Simulation summary

A loss peak (mostly the O-H stretch of weakly hydrogen-bonded OH bonded to Si; the lower in wavenumber of 2 such) in the infrared difference spectrum (after less before, reacting groups only, field normal to the surface, 20 cm-1 line width) of the step O-H* + SiMe3(OMe) → O-SiMe2(OMe)* + CH4 on hydroxylated α-cristobalite SiO$_{2}$(101) (single silanols, 4.9 OH/nm²) (cell area 1.6 nm²) was studied in r²SCAN+rVV10 (remark: such values missed their lab check in r2SCAN+rVV10; the product may have lower forms), where its harmonic wavenumber equals 3696 cm-1.